La<sub>2</sub>Cs<sub>2</sub>SSe<sub>3</sub> (space group P3m1), -0.75% biaxial strain parallel to (0001) by DFT (PBEsol) -> strain-induced change in total energy 0.836 meV per atom, mean in-plane stress (negative in compression) -0.530 GPa
ScHfTaO6 (space group P42nm), +3% uniaxial strain along [100] by DFT (r2SCAN) -> strain-induced change in total energy 4.891 meV per atom, uniaxial stress (tension positive) 4.455 GPa
InScYN<sub>3</sub> (space group P3m1), -1% biaxial strain parallel to (0001) by DFT (PBEsol) -> strain-induced change in total energy 3.488 meV per atom, mean in-plane stress (negative in compression) -4.262 GPa
B20 ruthenium monosilicide, uniaxially strained by +3% along [001], zero transverse strain by CHGNet 0.3.0 (machine-learned potential) -> strain-induced change in total energy 4.226 meV per atom, uniaxial stress (tension positive) 3.132 GPa
PtIr<sub>2</sub>Ti<sub>3</sub> (space group P4/mmm), +1.2% biaxial strain parallel to (001) by DFT (PBEsol) (remark: doubtful) -> strain-induced change in total energy 5.051 meV per atom
Ga<sub>4</sub>N<sub>3</sub>As (space group P3m1), +3% (10-10) biaxial strain, out-of-plane dimension fixed by r²SCAN+D3(BJ)-ATM (remark: doubtful) -> strain-induced change in total energy 23.32 meV per atom
HfZnN<sub>2</sub> (space group I-42d), +0.8% biaxial strain parallel to (001) by PET-MAD-S 1.6 (machine-learned potential) -> strain-induced change in total energy 0.812 meV per atom, mean in-plane stress (negative in compression) 1.205 GPa
zinc-blende GaN (space group F-43m), +1.5% uniaxial strain along [111] by WC -> strain-induced change in total energy 2.773 meV per atom, uniaxial stress (tension positive) 5.190 GPa
aluminum tetraoxycarbide (space group Cmc2<sub>1</sub>), +1% (001) biaxial strain, out-of-plane dimension fixed by DFT (PBEsol) -> strain-induced change in total energy 2.429 meV per atom, mean in-plane stress (negative in compression) 3.064 GPa
delafossite copper aluminum oxide (space group R-3m), uniaxially strained by +2% along [0001], zero transverse strain by DFT (PBEsol) -> strain-induced change in total energy 6.594 meV per atom, uniaxial stress (tension positive) 10.83 GPa
Zn<sub>2</sub>Mg<sub>2</sub>STe<sub>3</sub> (space group Pmm2), +2% [100] uniaxial strain by DFT (PBEsol) -> strain-induced change in total energy 1.725 meV per atom, uniaxial stress (tension positive) 0.981 GPa
CdSnGeZnO<sub>4</sub> (space group Pm), shear strain of +3% between the [010] and [001] directions by DFT (PBEsol) -> strain-induced change in total energy 1.058 meV per atom, shearing stress (τ) 0.802 GPa
WO2Cl2 (space group Pmc21), -2% biaxial strain in the (100) plane by r²SCAN+rVV10 -> strain-induced change in total energy 10.31 meV per atom, mean in-plane stress (negative in compression) -3.844 GPa
InGaSe2 (space group P3m1), +1.5% shear strain between [11-20] and [0001] by r²SCAN+rVV10 -> strain-induced change in total energy 0.182 meV per atom, shearing stress (τ) 0.145 GPa
α-germanium telluride (space group R3m), shear strain of +0.75% between the [0001] and [1-100] directions by PET-OMAD-S (machine-learned potential) -> strain-induced change in total energy 0.237 meV per atom, shearing stress (τ) 0.344 GPa
magnesium cyanamide (space group R-3m), shear strain of +0.75% between the [11-20] and [1-100] directions by AM05 -> strain-induced change in total energy 0.100 meV per atom, shearing stress (τ) 0.379 GPa